Relaxed structures from a DFT study of Si on C's site near the interface of nitrided SiO2 on the polar faces of 4H-SiC

They can include metastable forms and reference structures, such as a clean host or a free molecule. Learned potentials proposed many of the starting structures, and made any amorphous part.

A periodic cell (C82H3N13O62Si123, charge +2), relaxed in r2SCAN:
283
Lattice="11.0972 0 0 -0.4268 11.089 0 -0.4669 -0.38 26.8402" pbc="T T T"
Si 6.331 6.494 0.41
C 7.998 0.698 0.55
C 3.251 7.275 0.648
C 2.021 2.058 0.711
C 0.206 7.944 0.658
C 10.136 2.939 0.804
N 4.999 1.397 0.943
C 1.235 5.049 0.857
N 8.444 8.859 0.908
N 5.39 9.68 0.879
N 2.451 10.274 0.95
N 10.566 10.998 0.906
N 7.12 3.536 0.999
N 4.145 4.222 0.982
N 9.311 5.819 1.033
Si 9.733 1.147 1.313
Si 4.93 8.041 1.302
Si 1.981 8.594 1.323
Si 10.094 9.342 1.308
Si 7.123 10.049 1.266
Si 1.579 0.35 1.366
Si 6.694 1.863 1.369
Si 3.725 2.561 1.381
Si 0.768 3.328 1.425
Si 8.79 4.117 1.446
Si 2.951 5.487 1.43
Si 8.229 7.161 1.433
Si 4.125 10.822 1.385
Si 5.8 4.612 1.474
Si -0.103 6.239 1.466
C 9.69 1.134 3.219
C 4.991 7.786 3.189
C 2.002 8.496 3.216
C 10.145 9.244 3.219
C 7.136 10.031 3.192
C 1.585 0.383 3.26
C 6.712 1.842 3.262
C 3.71 2.582 3.279
C 0.752 3.335 3.294
C 8.839 4.086 3.307
C 5.853 4.799 3.324
C 2.889 5.561 3.292
C -0.103 6.288 3.318
C 7.991 7.06 3.286
C 4.139 10.743 3.27
Si 6.278 0.137 3.9
Si 3.284 0.874 3.918
Si 0.303 1.609 3.893
Si 8.409 2.348 3.9
Si 5.424 3.067 3.928
Si 2.457 3.825 3.922
Si 10.556 4.559 3.926
Si 7.561 5.317 3.92
Si 4.587 6.057 3.898
Si 1.605 6.786 3.911
Si 9.719 7.543 3.917
Si 6.71 8.309 3.862
Si 3.706 9.026 3.883
Si 0.732 9.751 3.884
Si 8.845 10.493 3.855
C 6.282 0.132 5.795
C 3.294 0.871 5.805
C 0.306 1.606 5.783
C 8.417 2.348 5.79
C 5.436 3.084 5.807
C 2.454 3.834 5.803
C 10.556 4.567 5.803
C 7.563 5.322 5.8
C 4.588 6.063 5.786
C 1.596 6.791 5.798
C 9.696 7.535 5.796
C 6.701 8.279 5.768
C 3.715 9.003 5.78
C 0.736 9.734 5.778
C 8.843 10.478 5.758
Si 1.586 0.371 6.41
Si 9.696 1.109 6.401
Si 6.714 1.854 6.43
Si 3.731 2.598 6.426
Si 0.743 3.333 6.414
Si 8.84 4.081 6.41
Si 5.859 4.82 6.424
Si 2.886 5.561 6.418
Si -0.117 6.297 6.414
Si 7.984 7.044 6.42
Si 5.002 7.78 6.421
Si 2.014 8.51 6.432
Si 10.125 9.257 6.418
Si 7.136 9.994 6.414
Si 4.148 10.728 6.427
C 1.587 0.364 8.287
C 9.695 1.103 8.278
C 6.713 1.861 8.315
C 3.737 2.603 8.3
C 0.74 3.336 8.292
C 8.833 4.089 8.281
C 5.854 4.822 8.31
C 2.885 5.563 8.294
C -0.128 6.309 8.288
C 7.987 7.044 8.31
C 4.999 7.777 8.31
C 2.012 8.511 8.325
C 10.125 9.259 8.309
C 7.134 9.992 8.305
C 4.145 10.726 8.318
Si -0.112 -0.108 8.945
Si 7.993 0.625 8.945
Si 2.04 2.078 8.899
Si 10.099 2.835 8.874
Si 7.139 3.591 8.944
Si 1.173 5.093 8.895
Si 9.275 5.802 8.939
Si 8.42 8.768 8.948
Si 5.005 1.364 8.951
Si 4.154 4.327 8.955
Si 6.28 6.544 8.95
Si 3.297 7.278 8.964
Si 0.299 8.019 8.96
Si 5.429 9.492 8.956
Si 2.437 10.234 8.965
C 10.089 2.837 10.721
C -0.105 -0.096 10.846
C 7.993 0.633 10.838
C 4.997 1.368 10.84
C 2.05 2.068 10.757
C 7.144 3.6 10.834
C 1.17 5.11 10.753
C 9.276 5.803 10.837
C 6.281 6.547 10.842
C 8.42 8.78 10.838
C 4.153 4.331 10.858
C 3.286 7.273 10.866
C 0.284 8.019 10.863
C 5.42 9.485 10.851
C 2.428 10.232 10.87
Si 0.73 3.341 11.164
Si 1.59 0.398 11.52
Si 9.711 1.148 11.454
Si 6.703 1.878 11.456
Si 3.707 2.606 11.477
Si 8.868 4.069 11.454
Si 5.868 4.826 11.492
Si 2.847 5.544 11.501
Si -0.12 6.28 11.503
Si 7.993 7.051 11.451
Si 4.99 7.754 11.508
Si 1.987 8.5 11.499
Si 10.121 9.284 11.492
Si 7.124 10.002 11.471
Si 4.143 10.73 11.476
C 0.742 3.327 12.886
C 9.732 1.172 13.347
C 6.692 1.886 13.318
C 8.005 7.059 13.31
C 3.696 2.615 13.377
C 8.909 4.05 13.367
C 5.911 4.833 13.398
C 2.831 5.504 13.428
C -0.12 6.252 13.448
C 4.976 7.723 13.422
C 1.975 8.488 13.375
C 10.119 9.315 13.395
C 7.118 10.008 13.352
C 4.145 10.714 13.358
C 1.597 0.417 13.498
Si 0.361 1.842 13.919
Si 8.409 2.362 13.947
Si 2.217 3.74 13.908
Si -0.369 4.386 13.924
Si 7.666 5.334 13.941
Si 3.689 8.987 13.943
Si 6.262 0.162 13.963
Si 3.337 0.89 14.017
Si 5.428 3.131 14.007
Si 9.681 7.587 13.975
Si 6.704 8.265 13.991
Si 8.808 10.556 13.968
Si 4.554 5.965 14.069
Si 1.573 6.739 14.093
Si 0.723 9.745 14.09
C 0.741 3.304 15.211
H 6.713 8.257 15.47
O 3.641 0.968 15.634
O 8.394 2.195 15.582
O 7.952 5.457 15.55
O 3.494 8.951 15.561
O 8.559 10.744 15.598
N 6.309 0.409 15.698
O 4.542 5.675 15.699
N 9.506 7.784 15.679
N 5.383 3.103 15.759
N 0.745 9.431 15.829
N 1.646 6.802 15.857
Si 7.927 0.759 16.22
Si 5.061 1.46 16.3
H 0.727 3.277 16.3
Si 2.146 8.442 16.312
Si 8.985 6.328 16.447
Si 5.008 4.496 16.745
O 10.362 5.45 16.687
Si -0.616 8.779 16.713
Si 0.623 6.251 17.166
O 6.11 5.191 17.714
O 0.049 7.681 17.719
O 7.908 0.883 17.796
O 3.909 3.918 17.825
O 8.211 6.787 17.756
O 2.618 8.416 17.832
O 9.761 9.685 17.837
O 4.898 1.496 17.906
Si 6.857 6.37 18.527
O 1.197 5.647 18.573
Si 3.986 2.571 18.739
O 5.945 7.698 18.702
O 0.264 0.652 18.839
O 2.502 1.985 18.963
Si 10 10.466 19.23
Si 7.613 0.392 19.302
O 6.006 10.362 19.341
Si 2.47 8.852 19.369
O 2.06 10.415 19.364
Si 1.712 0.736 19.57
O 8.987 -0.265 19.797
Si 5.528 8.855 19.761
O 7.416 5.822 19.933
O 10.138 6.185 19.987
Si 0.675 6.37 19.973
O 3.94 8.783 20.028
O 1.429 7.824 20.082
O 7.42 1.738 20.172
O 4.661 2.764 20.18
O -0.387 9.8 20.567
Si 8.816 5.543 20.694
O 8.882 3.924 20.898
O 1.418 0.855 21.175
O 6.24 8.476 21.159
Si 7.895 2.726 21.376
O 1.122 5.638 21.354
Si 5.098 2.532 21.709
Si 0.2 10.67 21.827
O 6.492 3.33 21.957
O 5.42 0.998 22.145
O 8.7 6.265 22.129
O 7.555 10.516 22.156
O 8.668 1.889 22.537
Si 6.632 9.25 22.504
O 3.85 2.959 22.634
O 10.52 0.051 22.775
O 1.248 9.898 22.801
Si 8.973 0.368 23.005
Si 1.216 5.735 22.95
O 6.354 5.87 23.237
Si 7.767 6.681 23.349
O 5.335 9.778 23.309
O 2.28 6.858 23.425
O 7.46 8.252 23.434
Si 5.277 0.204 23.548
O 1.718 4.297 23.462
O -0.142 6.111 23.731
O 3.723 0.179 23.917
Si 3.094 3.594 23.891
Si 2.014 10.338 24.161
O 4.15 4.692 24.446
Si 5.26 5.847 24.406
O 8.631 0.032 24.577
O 4.547 7.302 24.551
O 8.557 6.44 24.736
Si 2.956 7.499 24.723
O 6.129 0.871 24.785
O 2.505 9.011 24.938
O 2.625 2.547 25.041
O 1.496 0.121 25.137
Si 10.064 6.031 25.068
O -0.067 2.152 25.212
O 8.249 2.381 25.372
Si 7.593 0.872 25.503
O 9.977 4.467 25.498
Si 1.417 1.65 25.663
O 6.146 5.676 25.741
Si 9.725 2.904 25.82
O 2.566 6.679 26.112
O -0.354 7.159 26.103
H 0.805 4.674 26.606

A periodic cell (C82H3N13O62Si123, charge +2), relaxed in r2SCAN:
283
Lattice="11.0972 0 0 -0.4268 11.089 0 -0.4669 -0.38 26.8402" pbc="T T T"
Si 6.612 6.208 0.259
C 7.983 0.673 0.554
C 3.423 7.261 0.643
C 0.215 7.933 0.585
C 1.98 2.043 0.702
C 10.076 2.951 0.833
C 1.284 5.037 0.83
N 8.279 5.795 0.802
N 4.959 1.313 0.936
N 8.429 8.874 0.912
N 5.432 9.593 0.894
N 2.456 10.243 0.933
N 10.552 10.982 0.895
N 7.005 3.396 0.97
N 4.108 4.155 0.954
Si 9.71 1.135 1.33
Si 2.087 8.56 1.309
Si 10.1 9.33 1.303
Si 7.12 10.056 1.285
Si 1.569 0.325 1.357
Si 6.636 1.762 1.381
Si 3.691 2.498 1.381
Si 0.734 3.317 1.429
Si 8.581 4.074 1.409
Si 5.738 4.515 1.411
Si 3.017 5.474 1.41
Si 5.111 7.934 1.382
Si 4.129 10.74 1.387
Si 0.24 6.353 1.538
Si 8.083 7.322 1.595
C 1.586 0.368 3.244
C 9.685 1.126 3.22
C 5.023 7.77 3.246
C 2.015 8.475 3.206
C 10.155 9.236 3.206
C 7.139 10.025 3.208
C 6.697 1.813 3.263
C 3.703 2.559 3.266
C 0.745 3.331 3.282
C 8.806 4.103 3.26
C 5.85 4.805 3.26
C 2.901 5.55 3.272
C -0.13 6.279 3.287
C 4.142 10.708 3.268
C 8.003 7.086 3.37
Si 6.273 0.118 3.924
Si 3.288 0.847 3.92
Si 0.305 1.593 3.894
Si 8.397 2.338 3.893
Si 5.42 3.055 3.915
Si 2.457 3.809 3.92
Si 10.533 4.531 3.905
Si 7.544 5.317 3.925
Si 4.598 6.044 3.912
Si 1.643 6.779 3.925
Si 9.723 7.565 3.948
Si 6.705 8.325 3.939
Si 3.721 8.999 3.9
Si 0.744 9.736 3.883
Si 8.849 10.488 3.871
C 6.28 0.122 5.804
C 3.296 0.859 5.798
C 0.308 1.599 5.774
C 8.415 2.346 5.776
C 5.434 3.084 5.789
C 2.451 3.825 5.79
C 10.545 4.564 5.777
C 7.554 5.319 5.794
C 4.589 6.05 5.788
C 1.592 6.777 5.792
C 9.707 7.531 5.805
C 6.702 8.281 5.808
C 3.715 8.99 5.787
C 0.74 9.726 5.77
C 8.847 10.469 5.763
Si 1.588 0.363 6.415
Si 9.697 1.106 6.405
Si 6.711 1.851 6.432
Si 3.73 2.589 6.426
Si 0.738 3.328 6.412
Si 8.833 4.077 6.413
Si 5.855 4.812 6.437
Si 2.887 5.545 6.426
Si -0.123 6.288 6.426
Si 7.987 7.039 6.44
Si 4.998 7.771 6.444
Si 2.013 8.506 6.441
Si 10.131 9.255 6.434
Si 7.139 9.996 6.443
Si 4.145 10.718 6.442
C 1.588 0.356 8.283
C 9.695 1.099 8.274
C 6.713 1.856 8.309
C 3.738 2.596 8.292
C 0.74 3.331 8.282
C 8.834 4.083 8.275
C 5.855 4.814 8.312
C 2.884 5.555 8.293
C -0.125 6.298 8.288
C 7.991 7.036 8.317
C 4.998 7.768 8.319
C 2.011 8.501 8.324
C 10.128 9.254 8.312
C 7.136 9.989 8.317
C 4.145 10.717 8.321
Si 2.039 2.072 8.898
Si 10.099 2.832 8.877
Si 7.138 3.586 8.949
Si 1.171 5.086 8.902
Si 9.276 5.795 8.947
Si -0.111 -0.11 8.95
Si 7.994 0.625 8.953
Si 5.003 1.36 8.954
Si 4.151 4.319 8.96
Si 6.28 6.538 8.96
Si 3.294 7.271 8.973
Si 0.298 8.013 8.967
Si 8.421 8.765 8.959
Si 5.427 9.488 8.966
Si 2.434 10.228 8.971
C 10.093 2.831 10.72
C -0.103 -0.102 10.846
C 7.996 0.629 10.839
C 5 1.361 10.839
C 2.05 2.063 10.752
C 7.147 3.592 10.834
C 1.173 5.1 10.755
C 9.28 5.794 10.84
C 6.283 6.539 10.845
C 8.423 8.772 10.842
C 4.154 4.323 10.859
C 3.286 7.264 10.868
C 0.287 8.011 10.866
C 5.422 9.478 10.855
C 2.429 10.224 10.871
Si 0.739 3.329 11.167
Si 1.595 0.39 11.518
Si 9.717 1.139 11.454
Si 6.707 1.868 11.457
Si 3.711 2.596 11.475
Si 8.874 4.058 11.454
Si 5.873 4.816 11.492
Si 2.852 5.534 11.503
Si -0.113 6.269 11.505
Si 7.998 7.041 11.454
Si 4.994 7.746 11.509
Si 1.992 8.49 11.502
Si 10.126 9.275 11.494
Si 7.128 9.994 11.473
Si 4.148 10.721 11.477
C 0.741 3.324 12.888
C 9.734 1.167 13.347
C 6.692 1.88 13.319
C 8.006 7.053 13.313
C 3.696 2.607 13.377
C 8.909 4.046 13.367
C 5.912 4.828 13.399
C 2.832 5.499 13.431
C 4.976 7.719 13.423
C 1.976 8.483 13.38
C 10.121 9.308 13.397
C 7.12 10.004 13.354
C 4.146 10.709 13.36
C 1.599 0.412 13.499
C -0.119 6.248 13.451
Si 0.367 1.835 13.915
Si 8.414 2.355 13.942
Si 2.221 3.732 13.903
Si -0.366 4.379 13.918
Si 7.67 5.326 13.94
Si 3.692 8.981 13.941
Si 6.266 0.155 13.96
Si 3.342 0.884 14.015
Si 5.431 3.124 14.001
Si 9.685 7.579 13.973
Si 6.707 8.258 13.988
Si 8.813 10.55 13.964
Si 4.558 5.96 14.062
Si 1.578 6.731 14.092
Si 0.726 9.74 14.086
C 0.746 3.296 15.209
H 6.716 8.251 15.468
O 3.646 0.964 15.635
O 8.398 2.189 15.579
O 7.958 5.447 15.552
O 3.496 8.946 15.562
O 8.565 10.737 15.598
N 6.314 0.405 15.701
O 4.55 5.678 15.697
N 9.513 7.772 15.681
N 5.385 3.101 15.758
N 0.743 9.429 15.832
N 1.649 6.798 15.864
Si 7.934 0.753 16.213
Si 5.066 1.458 16.296
H 0.732 3.271 16.299
Si 2.145 8.442 16.309
Si 8.993 6.317 16.446
Si 5.011 4.496 16.736
O 10.369 5.443 16.706
Si -0.614 8.772 16.713
Si 0.629 6.25 17.173
O 6.107 5.192 17.719
O 0.053 7.68 17.73
O 7.927 0.875 17.793
O 3.909 3.923 17.822
O 8.223 6.775 17.761
O 2.61 8.433 17.834
O 9.754 9.671 17.845
O 4.903 1.5 17.908
Si 6.864 6.368 18.523
O 1.2 5.65 18.593
Si 3.989 2.577 18.732
O 5.967 7.707 18.704
O 0.272 0.64 18.827
O 2.506 1.991 18.966
Si 10.005 10.46 19.227
Si 7.633 0.402 19.3
Si 2.478 8.859 19.371
O 2.069 10.423 19.399
O 6.023 10.375 19.36
Si 1.712 0.742 19.567
O 9.002 -0.255 19.817
Si 5.538 8.863 19.756
O 7.417 5.817 19.935
O 10.143 6.21 20.003
Si 0.682 6.379 19.985
O 3.952 8.789 20.021
O 1.449 7.824 20.102
O 7.456 1.761 20.164
O 4.655 2.782 20.183
O -0.378 9.8 20.571
Si 8.817 5.578 20.705
O 8.907 3.964 20.951
O 1.393 0.882 21.169
O 6.231 8.479 21.167
Si 7.921 2.744 21.374
O 1.104 5.648 21.388
Si 5.121 2.558 21.698
Si 0.201 10.684 21.821
O 6.516 3.347 21.944
O 5.438 1.021 22.133
O 8.686 6.364 22.114
O 7.537 10.509 22.189
O 8.675 1.89 22.541
Si 6.584 9.258 22.515
O 3.91 3.005 22.669
O 10.515 0.038 22.782
O 1.27 9.943 22.801
Si 8.971 0.368 23.007
Si 1.123 5.757 22.984
O 6.397 5.792 23.263
Si 7.745 6.702 23.349
O 5.282 9.802 23.306
Si 5.263 0.24 23.534
O 2.002 4.546 23.548
O 7.355 8.249 23.485
O 1.689 7.141 23.589
O -0.31 5.671 23.726
O 3.708 0.286 23.904
O 4.197 7.126 23.886
Si 3.234 3.633 23.971
Si 2.03 10.405 24.151
Si 5.178 5.921 24.288
O 8.643 0.053 24.592
O 4.405 4.549 24.644
Si 2.825 7.558 24.632
O 8.531 6.468 24.744
O 6.122 0.876 24.786
O 2.613 9.114 24.94
O 1.468 0.174 25.11
O 2.609 2.594 25.053
Si 10.004 5.977 25.085
O -0.075 2.285 25.221
O 8.215 2.393 25.388
Si 7.579 0.869 25.504
Si 1.395 1.696 25.651
O 5.875 6.433 25.669
O 9.804 4.536 25.801
Si 9.673 2.921 25.875
O -0.316 7.126 26.038
O 2.812 6.731 26.065
H 0.844 4.713 26.582

A periodic cell (C82H3N13O62Si123, charge +3, net moment 1 μB), relaxed in r2SCAN:
283
Lattice="11.0972 0 0 -0.4268 11.089 0 -0.4669 -0.38 26.8402" pbc="T T T"
Si 6.316 6.483 0.405
C 7.998 0.699 0.548
C 3.264 7.253 0.624
C 0.217 7.937 0.646
C 2.019 2.056 0.708
C 10.134 2.941 0.801
N 5 1.396 0.941
C 1.232 5.045 0.852
N 8.446 8.858 0.905
N 5.393 9.683 0.876
N 2.455 10.276 0.947
N 10.566 10.998 0.903
N 7.118 3.536 0.998
N 4.144 4.215 0.98
N 9.298 5.825 1.03
Si 9.732 1.148 1.308
Si 4.933 8.056 1.31
Si 1.988 8.604 1.323
Si 10.099 9.344 1.302
Si 7.128 10.055 1.262
Si 1.578 0.352 1.362
Si 6.695 1.861 1.365
Si 3.722 2.555 1.376
Si 0.766 3.324 1.421
Si 8.787 4.115 1.443
Si 2.949 5.473 1.425
Si 8.227 7.171 1.436
Si 4.127 10.826 1.382
Si 5.795 4.602 1.475
Si -0.107 6.236 1.459
C 9.69 1.134 3.216
C 4.989 7.786 3.186
C 2.005 8.494 3.212
C 10.145 9.242 3.214
C 7.136 10.031 3.189
C 1.584 0.382 3.256
C 6.711 1.842 3.26
C 3.709 2.58 3.277
C 0.75 3.334 3.292
C 8.837 4.086 3.304
C 5.851 4.798 3.323
C 2.888 5.56 3.287
C -0.105 6.287 3.312
C 7.985 7.06 3.283
C 4.139 10.743 3.268
Si 6.278 0.138 3.896
Si 3.283 0.873 3.915
Si 0.302 1.608 3.889
Si 8.409 2.347 3.896
Si 5.422 3.064 3.925
Si 2.455 3.822 3.919
Si 10.555 4.558 3.922
Si 7.559 5.315 3.917
Si 4.585 6.054 3.894
Si 1.604 6.784 3.905
Si 9.719 7.542 3.912
Si 6.709 8.312 3.86
Si 3.705 9.028 3.881
Si 0.732 9.751 3.88
Si 8.845 10.494 3.85
C 6.281 0.132 5.793
C 3.293 0.87 5.804
C 0.306 1.605 5.781
C 8.417 2.348 5.788
C 5.435 3.083 5.806
C 2.453 3.833 5.801
C 10.555 4.567 5.801
C 7.562 5.322 5.797
C 4.587 6.063 5.783
C 1.595 6.79 5.794
C 9.695 7.534 5.793
C 6.7 8.279 5.766
C 3.715 9.003 5.778
C 0.736 9.733 5.775
C 8.843 10.477 5.755
Si 1.586 0.37 6.406
Si 9.696 1.108 6.397
Si 6.715 1.853 6.426
Si 3.731 2.597 6.423
Si 0.742 3.332 6.41
Si 8.84 4.08 6.406
Si 5.858 4.819 6.42
Si 2.885 5.56 6.413
Si -0.118 6.297 6.41
Si 7.984 7.044 6.416
Si 5.001 7.779 6.417
Si 2.014 8.509 6.427
Si 10.124 9.256 6.413
Si 7.136 9.994 6.41
Si 4.148 10.728 6.424
C 1.587 0.363 8.286
C 9.694 1.102 8.276
C 6.712 1.861 8.313
C 3.736 2.603 8.299
C 0.74 3.336 8.291
C 8.832 4.089 8.279
C 5.854 4.822 8.308
C 2.885 5.563 8.292
C -0.128 6.309 8.286
C 7.987 7.044 8.308
C 4.998 7.776 8.308
C 2.011 8.511 8.323
C 10.125 9.259 8.306
C 7.133 9.992 8.303
C 4.145 10.725 8.317
Si -0.111 -0.11 8.943
Si 7.994 0.624 8.942
Si 5.005 1.363 8.949
Si 2.04 2.077 8.898
Si 10.1 2.834 8.871
Si 7.14 3.591 8.941
Si 1.174 5.093 8.893
Si 9.276 5.801 8.937
Si 6.281 6.543 8.948
Si 8.42 8.767 8.945
Si 4.155 4.326 8.953
Si 3.298 7.277 8.961
Si 0.299 8.018 8.957
Si 5.429 9.49 8.953
Si 2.437 10.232 8.963
C 10.086 2.837 10.72
C -0.106 -0.096 10.845
C 7.991 0.633 10.836
C 4.996 1.369 10.839
C 2.049 2.067 10.759
C 7.143 3.601 10.833
C 1.168 5.111 10.752
C 9.275 5.803 10.836
C 6.279 6.548 10.841
C 8.419 8.781 10.836
C 5.419 9.485 10.85
C 4.152 4.332 10.857
C 3.285 7.273 10.864
C 0.282 8.019 10.862
C 2.426 10.232 10.868
Si 0.725 3.346 11.165
Si 1.587 0.399 11.524
Si 9.708 1.15 11.456
Si 6.7 1.881 11.458
Si 3.704 2.609 11.48
Si 8.865 4.072 11.456
Si 5.865 4.829 11.495
Si 2.843 5.546 11.504
Si -0.122 6.282 11.505
Si 7.99 7.054 11.452
Si 4.986 7.756 11.51
Si 1.982 8.501 11.501
Si 10.118 9.286 11.494
Si 7.12 10.004 11.473
Si 4.14 10.732 11.478
C 0.746 3.321 12.887
C 9.732 1.17 13.348
C 6.692 1.885 13.318
C 8.005 7.059 13.309
C 3.697 2.615 13.377
C 8.912 4.048 13.367
C 5.913 4.832 13.398
C 2.832 5.502 13.429
C -0.119 6.248 13.448
C 4.976 7.722 13.422
C 1.975 8.485 13.374
C 10.119 9.314 13.394
C 7.117 10.007 13.352
C 4.145 10.713 13.358
C 1.597 0.414 13.498
Si 0.359 1.842 13.925
Si 2.214 3.742 13.917
Si -0.369 4.388 13.934
Si 7.666 5.336 13.946
Si 3.686 8.989 13.948
Si 6.26 0.163 13.971
Si 3.335 0.892 14.025
Si 8.408 2.363 13.955
Si 5.427 3.134 14.017
Si 9.678 7.59 13.981
Si 6.702 8.266 13.997
Si 8.806 10.556 13.974
Si 4.552 5.966 14.077
Si 1.571 6.742 14.101
Si 0.72 9.745 14.098
C 0.739 3.304 15.216
H 6.712 8.258 15.476
O 3.641 0.97 15.637
O 8.395 2.194 15.585
O 7.954 5.456 15.55
O 3.491 8.953 15.562
O 8.557 10.746 15.601
N 6.308 0.412 15.701
O 4.54 5.673 15.701
N 9.504 7.785 15.68
N 5.383 3.105 15.763
N 0.743 9.429 15.831
N 1.649 6.804 15.859
Si 7.927 0.759 16.231
Si 5.061 1.462 16.309
H 0.724 3.277 16.304
Si 2.146 8.444 16.322
Si 8.987 6.326 16.453
O 10.367 5.45 16.676
Si -0.619 8.78 16.72
Si 5.008 4.498 16.755
Si 0.625 6.249 17.17
O 6.114 5.196 17.713
O 0.05 7.679 17.717
O 7.904 0.885 17.802
O 3.908 3.918 17.828
O 8.215 6.786 17.759
O 2.619 8.419 17.837
O 9.756 9.685 17.838
O 4.897 1.498 17.912
Si 6.86 6.372 18.534
O 1.199 5.645 18.572
Si 3.987 2.573 18.75
O 5.952 7.702 18.702
O 0.272 0.646 18.835
O 2.505 1.986 18.972
Si 10.003 10.467 19.233
Si 7.615 0.395 19.314
O 6.009 10.364 19.349
Si 2.475 8.852 19.378
O 2.067 10.415 19.373
Si 1.714 0.734 19.576
O 8.992 -0.258 19.801
Si 5.533 8.856 19.766
O 7.419 5.819 19.936
O 10.142 6.184 19.987
Si 0.679 6.367 19.975
O 3.945 8.778 20.033
O 1.432 7.821 20.083
O 7.424 1.744 20.178
O 4.669 2.774 20.184
O -0.384 9.794 20.565
Si 8.82 5.546 20.699
O 8.887 3.929 20.911
O 1.414 0.853 21.179
O 6.247 8.472 21.162
Si 7.9 2.729 21.385
O 1.129 5.629 21.351
Si 5.103 2.534 21.712
Si 0.199 10.664 21.827
O 6.497 3.33 21.969
O 5.417 0.997 22.144
O 8.703 6.281 22.127
O 7.548 10.523 22.158
O 8.677 1.89 22.543
Si 6.63 9.253 22.506
O 3.853 2.961 22.637
O 10.519 0.039 22.778
O 1.25 9.892 22.801
Si 1.222 5.731 22.946
Si 8.975 0.367 23.005
O 6.356 5.878 23.238
Si 7.769 6.693 23.348
O 5.328 9.775 23.308
O 2.288 6.856 23.418
O 7.458 8.261 23.444
Si 5.274 0.203 23.545
O 1.722 4.297 23.47
O -0.135 6.112 23.727
O 3.72 0.179 23.92
Si 3.097 3.592 23.893
Si 2.011 10.339 24.158
Si 5.263 5.845 24.404
O 4.152 4.692 24.453
O 8.634 0.034 24.579
O 4.548 7.299 24.575
O 8.561 6.446 24.735
Si 2.957 7.505 24.711
O 6.127 0.869 24.784
O 2.5 9.011 24.942
O 2.628 2.546 25.045
O 1.493 0.118 25.139
Si 10.067 6.031 25.057
O -0.068 2.154 25.21
O 8.245 2.385 25.373
Si 7.591 0.874 25.495
O 9.977 4.471 25.5
Si 1.416 1.649 25.657
O 6.151 5.673 25.743
Si 9.723 2.905 25.813
O 2.557 6.678 26.108
O -0.346 7.162 26.098
H 0.802 4.667 26.601
